First-principles data

We ran r2SCAN+rVV10 on the band of the O-H stretch of OH bonded to Si (one mode per cell) at the reacting site after the step Al-O-H* + HfCl4 → Al-O-HfCl3* + HCl (earlier: AlMe3 monomer binds at O-H and loses Me as CH4, then H2O replaces the grafted group's Me with OH, releasing CH4 (twice)) on low-cristobalite SiO2(101) (single-silanol coverage: 4.9 nm⁻²) (1.6 nm² cell) (remark: such values missed their lab check in r2SCAN+rVV10; the product may have lower forms) and found that its harmonic vibrational wavenumber ν̃ is 3818 1/cm, its fundamental frequency in the Morse oscillator model is 3632 1/cm and its harmonic frequency ω of the deuterated analog (D for H) is 2780 1/cm. When a loss peak (mostly the scissor of NH2 bonded to Si) in the infrared difference spectrum (after less before, reacting groups only, field normal to the surface, 20 cm-1 line width) of the step N-H* + SiPh(OMe)3 → N-SiPh(OMe)2* + MeOH on β-Si3N4(0001) surface terminated with 6.0 NH2 and 6.0 NH per nm² (1.5 nm² cell) is calculated with r2SCAN+rVV10 (remark: such values missed their lab check in r2SCAN+rVV10; the product may have lower forms), the harmonic vibrational wavenumber ν̃ is 1534 1/cm.